Calculated properties

crystal, system, method, remark, result
amorphous Ga-Zn oxide (Ga:Zn = 1:1), "O atom (bonded to 2 Ga and 1 Zn; 3.19 Å from the defect) at an O vacancy with one H 2.2 Å away (charge -1; as H on metal; the missing O was bonded to 1 Ga and 3 Zn; the metals nearest to the vacant site are Zn at 1.5 Å, Zn at 1.9 Å, Zn at 2.1 Å, Ga at 2.3 Å and Ga at 3.4 Å)", r²SCAN, such values missed their lab check; a learned potential made the glass; the structure isn't a minimum in HSE06; metals trap two of the electrons, quadrupole coupling C_Q of ¹⁷O 5.26 MHz; field-gradient asymmetry η 0.17
amorphous In-Ga-Zn-O (In:Ga:Zn = 2:1:2), "O atom (bonded to 2 In and 1 Zn; 1.86 Å from the defect) at interstitial H (charge +1; as a hydroxyl; nearest metals In at 2.5 Å, In at 2.5 Å, In at 2.7 Å, Zn at 3.0 Å and In at 3.3 Å)", LAK on r²SCAN geometries, such values missed their lab check; a learned potential made the glass, quadrupole coupling C_Q of ¹⁷O 3.72 MHz
amorphous gallium-zinc oxide (1:5 Ga:Zn), "O atom (bonded to 1 Ga and 2 Zn; 3.38 Å from the defect) at interstitial H (charge +1; as a hydroxyl; nearest metals Zn at 2.3 Å, Zn at 2.4 Å, Zn at 2.4 Å, Ga at 2.6 Å and Zn at 3.1 Å)", LAK on r²SCAN geometries, such values missed their lab check; a learned potential made the glass; includes a lasting rearrangement of the glass, quadrupole coupling C_Q of ¹⁷O 4.25 MHz
underdense amorphous InGaZnO4 of density 4.75 g/cm³, "O atom (bonded to 2 In, 1 Ga and 1 Zn; 3.08 Å from the defect) at an O vacancy holding one H (charge -1; as H on metal; the missing O was bonded to 3 In; nearest metals In at 1.7 Å, In at 1.7 Å, In at 2.2 Å, Zn at 3.1 Å and Zn at 3.3 Å)", LAK on r²SCAN geometries, "such values missed their lab check; a learned potential made the glass; it may ionize in a larger cell; metals trap two of the electrons, and in HSE06 such forms are almost never as stable as charge +1; the sign means little, as η is near 1", quadrupole coupling C_Q of ¹⁷O -2.53 MHz
amorphous In-Ga-Zn oxide (In:Ga:Zn = 1:1:4), "O atom (bonded to 2 Ga and 1 Zn at 1.87 to 2.02 Å), defect-free, quenched sample 6", r²SCAN, such values missed their lab check; a learned potential made the glass, quadrupole coupling C_Q of ¹⁷O 4.49 MHz; field-gradient asymmetry η 0.69
amorphous indium-gallium oxide (1:2 In:Ga), "O atom (bonded to 2 In and 1 Ga at 1.85 to 2.07 Å), defect-free quenched configuration #3", HSE06 on r²SCAN geometries, such values missed their lab check; a learned potential made the glass, quadrupole coupling C_Q of ¹⁷O 4.70 MHz
amorphous In2O3, "O atom (bonded to 4 In; 2.81 Å from the defect) at interstitial H (charge -1; as a hydroxyl; nearest metals In at 2.5 Å, In at 2.6 Å, In at 2.8 Å, In at 2.8 Å and In at 3.0 Å)", HSE06 on r²SCAN geometries, "such values missed their lab check; a learned potential made the glass; it may ionize in a larger cell; metals trap two of the electrons, and in HSE06 such forms are almost never as stable as charge +1; includes a lasting rearrangement of the glass", quadrupole coupling C_Q of ¹⁷O 1.66 MHz
amorphous In-Ga-Zn-O (In:Ga:Zn = 3:2:1), "O atom (bonded to 1 In and 2 Ga; 1.90 Å from the defect) at an O vacancy holding two H (charge +2; as one H on metal and a hydroxyl; the missing O was bonded to 2 In and 2 Ga; nearest metals Ga at 1.7 Å, In at 2.3 Å, In at 2.4 Å, Ga at 2.6 Å and In at 3.5 Å)", LAK on r²SCAN geometries, such values missed their lab check; a learned potential made the glass, quadrupole coupling C_Q of ¹⁷O 4.31 MHz